Calculated properties

short-circuited Mo(110)/Hf0.5Zr0.5O2(001)/Mo(110) capacitor with a polar Pca2_1 film, 6 cation planes thick, ordered alloy, bcc Mo strained to fit the film, abrupt single-domain model, polarization counted from cubic fluorite, planes counted from the interface that the polarization points away from; r2SCAN+rVV10 (remark: not checked against measurements); density of states at the Fermi level in cation plane 1 0.098 per eV per cation; density of states at the Fermi level in cation plane 2 0.0058 per eV per cation; density of states at the Fermi level in cation plane 3 0.00037 per eV per cation; density of states at the Fermi level in cation plane 4 0.00070 per eV per cation; density of states at the Fermi level in cation plane 5 0.0085 per eV per cation; density of states at the Fermi level in cation plane 6 0.17 per eV per cation
a shorted capacitor of tetragonal (P4mm) BaTiO3 (001) between Pt(001) electrodes, 17 cation planes thick, ending in TiO2, at -3% biaxial strain, fcc Pt strained to fit the film, abrupt single-domain model, planes counted from the interface that the polarization points away from; r2SCAN+rVV10 (remark: not checked against measurements); density of states at the Fermi level in cation plane 1 0.083 per eV per cation; density of states at the Fermi level in cation plane 2 0.0070 per eV per cation; density of states at the Fermi level in cation plane 3 0.0029 per eV per cation; density of states at the Fermi level in cation plane 4 7.8e-05 per eV per cation; density of states at the Fermi level in cation plane 5 9.2e-05 per eV per cation; density of states at the Fermi level in cation plane 6 1.6e-06 per eV per cation
wurtzite GaN(0001) thin-film capacitor with its top and bottom Au(111) electrodes shorted together, thickness 8 cation planes, fcc-Au strained in plane to the ferroelectric, atomically sharp interfaces, monodomain, plane index increasing along P; r2SCAN+rVV10 (remark: not checked against measurements); density of states at the Fermi level in cation plane 1 0.013 per eV per cation; density of states at the Fermi level in cation plane 2 0.0030 per eV per cation; density of states at the Fermi level in cation plane 3 0.00056 per eV per cation; density of states at the Fermi level in cation plane 4 0.00016 per eV per cation; density of states at the Fermi level in cation plane 5 0.00040 per eV per cation; density of states at the Fermi level in cation plane 6 0.0016 per eV per cation
a shorted capacitor of polar (Pca21) Hf0.5Zr0.5O2 (001) between Co-ended CoSi2(001) electrodes, 8 cation planes thick, ordered alloy, fluorite-type CoSi2 strained to fit the film, abrupt single-domain model, polarization counted from cubic fluorite, planes counted from the interface that the polarization points away from; r2SCAN+rVV10 (remark: not checked against measurements; the electrode is strained by up to 5.1%); density of states at the Fermi level in cation plane 1 0.029 per eV per cation; density of states at the Fermi level in cation plane 2 0.0020 per eV per cation; density of states at the Fermi level in cation plane 3 0.00019 per eV per cation; density of states at the Fermi level in cation plane 4 1.5e-05 per eV per cation; density of states at the Fermi level in cation plane 5 1.6e-05 per eV per cation; density of states at the Fermi level in cation plane 6 0.00024 per eV per cation
a shorted capacitor of wurtzite GaN (0001) between CoAl(110) electrodes, 8 cation planes thick, CsCl-type CoAl strained to fit the film, abrupt single-domain model, planes counted from the interface that the polarization points away from; r2SCAN+rVV10 (remark: not checked against measurements); density of states at the Fermi level in cation plane 1 0.029 per eV per cation; density of states at the Fermi level in cation plane 2 0.0027 per eV per cation; density of states at the Fermi level in cation plane 3 0.00040 per eV per cation; density of states at the Fermi level in cation plane 4 9e-05 per eV per cation; density of states at the Fermi level in cation plane 5 0.00022 per eV per cation; density of states at the Fermi level in cation plane 6 0.0016 per eV per cation
a shorted capacitor of wurtzite Al0.67Sc0.33N (0001) between Nb-ended NbN(111) electrodes, 8 cation planes thick, ordered alloy with zigzag chains of the rarer cation, rock-salt NbN strained to fit the film, abrupt single-domain model, planes counted from the interface that the polarization points away from; r2SCAN+rVV10 (remark: not checked against measurements; the electrode is strained by up to 5.0%); density of states at the Fermi level in cation plane 1 0.044 per eV per cation; density of states at the Fermi level in cation plane 2 0.0035 per eV per cation; density of states at the Fermi level in cation plane 3 0.00044 per eV per cation; density of states at the Fermi level in cation plane 4 9.9e-05 per eV per cation; density of states at the Fermi level in cation plane 5 0.00029 per eV per cation; density of states at the Fermi level in cation plane 6 0.0020 per eV per cation
a shorted capacitor of polar (Pca21) Hf0.5Zr0.5O2 (111) between Ru(0001) electrodes, 6 cation planes thick, ordered alloy, hcp Ru strained to fit the film, abrupt single-domain model, polarization counted from cubic fluorite, with 1/2 O added and 1/2 H added for each outermost cation at its top interface, polarized toward the top interface, planes counted from the interface that the polarization points away from; r2SCAN+rVV10 (remark: not checked against measurements; the film became distorted at an interface); density of states at the Fermi level in cation plane 1 0.080 per eV per cation; density of states at the Fermi level in cation plane 2 0.0046 per eV per cation; density of states at the Fermi level in cation plane 3 0.00020 per eV per cation; density of states at the Fermi level in cation plane 4 7.7e-05 per eV per cation; density of states at the Fermi level in cation plane 5 0.0014 per eV per cation; density of states at the Fermi level in cation plane 6 0.022 per eV per cation
a shorted capacitor of tetragonal (P4mm) BaTiO3 (001) between Co-ended CoAl(001) electrodes, 17 cation planes thick, ending in BaO, CsCl-type CoAl strained to fit the film, abrupt single-domain model, planes counted from the interface that the polarization points away from; r2SCAN+rVV10 (remark: not checked against measurements); density of states at the Fermi level in cation plane 1 0.045 per eV per cation; density of states at the Fermi level in cation plane 2 0.027 per eV per cation; density of states at the Fermi level in cation plane 3 0.0013 per eV per cation; density of states at the Fermi level in cation plane 4 0.0012 per eV per cation; density of states at the Fermi level in cation plane 5 2.4e-05 per eV per cation; density of states at the Fermi level in cation plane 6 0.00018 per eV per cation
wurtzite AlN(0001) thin-film capacitor with its top and bottom Cr(110) electrodes shorted together, 8 cation planes thick, bcc Cr strained to fit the film, abrupt single-domain model, planes counted from the interface that the polarization points away from; r2SCAN+rVV10 (remark: not checked against measurements); density of states at the Fermi level in cation plane 1 0.013 per eV per cation; density of states at the Fermi level in cation plane 2 0.00093 per eV per cation; density of states at the Fermi level in cation plane 3 9.8e-05 per eV per cation; density of states at the Fermi level in cation plane 4 1.8e-05 per eV per cation; density of states at the Fermi level in cation plane 5 8.1e-05 per eV per cation; density of states at the Fermi level in cation plane 6 0.00069 per eV per cation
a shorted capacitor of tetragonal (P4mm) PbTiO3 (001) between V(001) electrodes, 17 cation planes thick, ending in PbO, bcc V strained to fit the film, abrupt single-domain model, planes counted from the interface that the polarization points away from; r2SCAN+rVV10 (remark: not checked against measurements; the electrode is strained by up to 7.9%); density of states at the Fermi level in cation plane 1 0.072 per eV per cation; density of states at the Fermi level in cation plane 2 0.18 per eV per cation; density of states at the Fermi level in cation plane 3 0.0047 per eV per cation; density of states at the Fermi level in cation plane 4 0.049 per eV per cation; density of states at the Fermi level in cation plane 5 0.00076 per eV per cation; density of states at the Fermi level in cation plane 6 0.035 per eV per cation
a shorted capacitor of wurtzite AlN (0001) between W(110) electrodes, 6 cation planes thick, bcc W strained to fit the film, abrupt single-domain model, planes counted from the interface that the polarization points away from; r2SCAN+rVV10 (remark: not checked against measurements); density of states at the Fermi level in cation plane 1 0.011 per eV per cation; density of states at the Fermi level in cation plane 2 0.00090 per eV per cation; density of states at the Fermi level in cation plane 3 0.00013 per eV per cation; density of states at the Fermi level in cation plane 4 0.00052 per eV per cation; density of states at the Fermi level in cation plane 5 0.0038 per eV per cation; density of states at the Fermi level in cation plane 6 0.020 per eV per cation
tetragonal-phase (P4mm) BaTiO3(001) with SrO-terminated SrRuO3(001) top and bottom contacts shorted together, 13 cation planes thick, ending in TiO2, cubic perovskite SrRuO3 strained to fit the film, abrupt single-domain model, planes counted from the interface that the polarization points away from; r2SCAN+rVV10 (remark: not checked against measurements); density of states at the Fermi level in cation plane 1 0.045 per eV per cation; density of states at the Fermi level in cation plane 2 0.0015 per eV per cation; density of states at the Fermi level in cation plane 3 0.0020 per eV per cation; density of states at the Fermi level in cation plane 4 3.8e-05 per eV per cation; density of states at the Fermi level in cation plane 5 0.00013 per eV per cation; density of states at the Fermi level in cation plane 6 1.9e-06 per eV per cation
hexagonal wurtzite AlN(0001) slab between the Si-terminated (001) surfaces of two CoSi2 electrodes shorted together, 8 cation planes thick, fluorite-type CoSi2 strained to fit the film, abrupt single-domain model, planes counted from the interface that the polarization points away from; r2SCAN+rVV10 (remark: not checked against measurements; an electrode reconstructed); density of states at the Fermi level in cation plane 1 0.0018 per eV per cation; density of states at the Fermi level in cation plane 2 0.00015 per eV per cation; density of states at the Fermi level in cation plane 3 1.5e-05 per eV per cation; density of states at the Fermi level in cation plane 4 4.8e-06 per eV per cation; density of states at the Fermi level in cation plane 5 1.7e-05 per eV per cation; density of states at the Fermi level in cation plane 6 0.00025 per eV per cation
wurtzite Al0.67Sc0.33N(0001) thin-film capacitor with its top and bottom Al(111) electrodes shorted together, 8-cation-plane alloy film, zigzag-chain minority-cation order, Al (fcc) strained to match, abrupt contacts, single-domain state, planes indexed from the contact P points away from; r2SCAN+rVV10 (remark: not checked against measurements; an electrode reconstructed); density of states at the Fermi level in cation plane 1 0.029 per eV per cation; density of states at the Fermi level in cation plane 2 0.0037 per eV per cation; density of states at the Fermi level in cation plane 3 0.00052 per eV per cation; density of states at the Fermi level in cation plane 4 0.00014 per eV per cation; density of states at the Fermi level in cation plane 5 0.00022 per eV per cation; density of states at the Fermi level in cation plane 6 0.0012 per eV per cation
a shorted capacitor of tetragonal (P4mm) KNbO3 (001) between SrO-ended SrVO3(001) electrodes, 17 cation planes thick, ending in NbO2, cubic perovskite SrVO3 strained to fit the film, abrupt single-domain model, planes counted from the interface that the polarization points away from; r2SCAN+rVV10 (remark: not checked against measurements); density of states at the Fermi level in cation plane 1 0.57 per eV per cation; density of states at the Fermi level in cation plane 2 0.0046 per eV per cation; density of states at the Fermi level in cation plane 3 0.092 per eV per cation; density of states at the Fermi level in cation plane 4 0.0014 per eV per cation; density of states at the Fermi level in cation plane 5 0.086 per eV per cation; density of states at the Fermi level in cation plane 6 0.0017 per eV per cation
orthorhombic (Pca2_1) ZrO2(111) ferroelectric capacitor with N-terminated WN(0001) electrodes at zero bias, 6 cation layers thick, NiAs-type WN strained to match the film, single domain with abrupt interfaces, polarization relative to cubic fluorite, layers numbered along the polarization direction; r2SCAN+rVV10 (remark: not checked against measurements; an electrode reconstructed); density of states at the Fermi level in cation plane 1 0.012 per eV per cation; density of states at the Fermi level in cation plane 2 0.0014 per eV per cation; density of states at the Fermi level in cation plane 3 7e-05 per eV per cation; density of states at the Fermi level in cation plane 4 1.4e-05 per eV per cation; density of states at the Fermi level in cation plane 5 0.00018 per eV per cation; density of states at the Fermi level in cation plane 6 0.0035 per eV per cation
ferroelectric t-PbTiO3(001) (P4mm) between (001)-oriented platinum plates with no voltage across them, 17 cation planes thick, ending in PbO, fcc Pt strained to fit the film, single domain, with Ba in place of all the outermost cations at its top interface, polarized toward the top interface, planes counted from the interface that the polarization points away from; r2SCAN+rVV10 (remark: not checked against measurements); density of states at the Fermi level in cation plane 1 0.11 per eV per cation; density of states at the Fermi level in cation plane 2 0.038 per eV per cation; density of states at the Fermi level in cation plane 3 0.0047 per eV per cation; density of states at the Fermi level in cation plane 4 0.0021 per eV per cation; density of states at the Fermi level in cation plane 5 0.00012 per eV per cation; density of states at the Fermi level in cation plane 6 0.00011 per eV per cation
w-AlN(0001) parallel-plate capacitor (MoSi2(110) plates, shorted, V = 0), 8 cation planes thick, tetragonal MoSi2 strained to fit the film, abrupt single-domain model, polarized from bottom to top, with one N moved from the film's outermost layer into the electrode at the top interface, one per 75 Å², neutral cell, planes counted from the interface that the polarization points away from; r2SCAN+rVV10 (remark: not checked against measurements; an electrode reconstructed); density of states at the Fermi level in cation plane 1 0.0039 per eV per cation; density of states at the Fermi level in cation plane 2 0.00032 per eV per cation; density of states at the Fermi level in cation plane 3 4.1e-05 per eV per cation; density of states at the Fermi level in cation plane 4 9.6e-06 per eV per cation; density of states at the Fermi level in cation plane 5 3.9e-05 per eV per cation; density of states at the Fermi level in cation plane 6 0.00052 per eV per cation
wurtzite Ga0.67Sc0.33N(0001) thin-film capacitor with its top and bottom Al(111) electrodes shorted together, 8 cation planes thick, ordered alloy with zigzag chains of the rarer cation, fcc Al strained to fit the film, single domain, planes counted from the interface that the polarization points away from; r2SCAN+rVV10 (remark: not checked against measurements; an electrode reconstructed; an interface reacted); density of states at the Fermi level in cation plane 1 0.26 per eV per cation; density of states at the Fermi level in cation plane 2 0.024 per eV per cation; density of states at the Fermi level in cation plane 3 0.0020 per eV per cation; density of states at the Fermi level in cation plane 4 0.00034 per eV per cation; density of states at the Fermi level in cation plane 5 0.00021 per eV per cation; density of states at the Fermi level in cation plane 6 0.0018 per eV per cation
RuAl(001)/KNbO3(001)/RuAl(001) capacitor (P4mm film, Ru-terminated electrodes) under short-circuit boundary conditions, 17-cation-layer film, NbO2 termination, CsCl-structured RuAl strained to the film lattice, abrupt monodomain model, polarization pointing from the first layer to the last; r2SCAN+rVV10 (remark: not checked against measurements; the electrode is strained by up to 5.8%); density of states at the Fermi level in cation plane 1 0.10 per eV per cation; density of states at the Fermi level in cation plane 2 0.0043 per eV per cation; density of states at the Fermi level in cation plane 3 0.0067 per eV per cation; density of states at the Fermi level in cation plane 4 0.00013 per eV per cation; density of states at the Fermi level in cation plane 5 0.00076 per eV per cation; density of states at the Fermi level in cation plane 6 1.1e-05 per eV per cation
tetragonal-phase (P4mm) PbTiO3(001) with SrO-terminated SrRuO3(001) top and bottom contacts shorted together, 25 cation planes thick, ending in TiO2, cubic perovskite SrRuO3 strained to fit the film, abrupt single-domain model, planes counted from the interface that the polarization points away from; r2SCAN+rVV10 (remark: not checked against measurements); density of states at the Fermi level in cation plane 1 0.011 per eV per cation; density of states at the Fermi level in cation plane 2 0.0027 per eV per cation; density of states at the Fermi level in cation plane 3 0.00031 per eV per cation; density of states at the Fermi level in cation plane 4 0.00011 per eV per cation; density of states at the Fermi level in cation plane 5 1.4e-05 per eV per cation; density of states at the Fermi level in cation plane 6 4e-06 per eV per cation
a shorted capacitor of tetragonal (P4mm) BaTiO3 (001) between VN(001) electrodes, 17 cation planes thick, ending in BaO, rock-salt VN strained to fit the film, abrupt single-domain model, planes counted from the interface that the polarization points away from; r2SCAN+rVV10 (remark: not checked against measurements); density of states at the Fermi level in cation plane 1 0.050 per eV per cation; density of states at the Fermi level in cation plane 2 0.46 per eV per cation; density of states at the Fermi level in cation plane 3 0.0061 per eV per cation; density of states at the Fermi level in cation plane 4 0.52 per eV per cation; density of states at the Fermi level in cation plane 5 0.0050 per eV per cation; density of states at the Fermi level in cation plane 6 0.29 per eV per cation
a shorted capacitor of polar (Pca21) Hf0.5Zr0.5O2 (001) between Zr-ended ZrB2(0001) electrodes, 8 cation planes thick, ordered alloy, AlB2-type ZrB2 strained to fit the film, abrupt single-domain model, polarization counted from cubic fluorite, planes counted from the interface that the polarization points away from; r2SCAN+rVV10 (remark: not checked against measurements; the film became distorted at an interface); density of states at the Fermi level in cation plane 1 0.093 per eV per cation; density of states at the Fermi level in cation plane 2 0.0078 per eV per cation; density of states at the Fermi level in cation plane 3 0.00073 per eV per cation; density of states at the Fermi level in cation plane 4 0.00044 per eV per cation; density of states at the Fermi level in cation plane 5 0.0022 per eV per cation; density of states at the Fermi level in cation plane 6 0.033 per eV per cation
short-circuited Rh(111)/ZrO2(001)/Rh(111) capacitor with a polar Pca2_1 film, 8 cation planes thick, fcc Rh strained to fit the film, abrupt single-domain model, polarization counted from cubic fluorite, planes counted from the interface that the polarization points away from; r2SCAN+rVV10 (remark: not checked against measurements); density of states at the Fermi level in cation plane 1 0.044 per eV per cation; density of states at the Fermi level in cation plane 2 0.0022 per eV per cation; density of states at the Fermi level in cation plane 3 0.00015 per eV per cation; density of states at the Fermi level in cation plane 4 1.2e-05 per eV per cation; density of states at the Fermi level in cation plane 5 3.2e-05 per eV per cation; density of states at the Fermi level in cation plane 6 0.00043 per eV per cation